First-principles data

crystal, case, method, remark, log10 of the stability constant at 25 °C
aqueous reaction of [Ag(C₂H₃N₃)(H₂O)₂]⁺ with C₂H₃N₃ to form [Ag(C₂H₃N₃)₂]⁺ and 2 H₂O, "ligand, in any protonation state: 1,2,4-triazole", ωB97M-V/SMD//B3LYP-D4 with 12 explicit outer waters plus a DLPNO-CCSD(T) correction found without them, the same calculation in ωB97M-V/SMD missed its lab check; the method's mean absolute error on like measurements is 2.3 log units, 5.0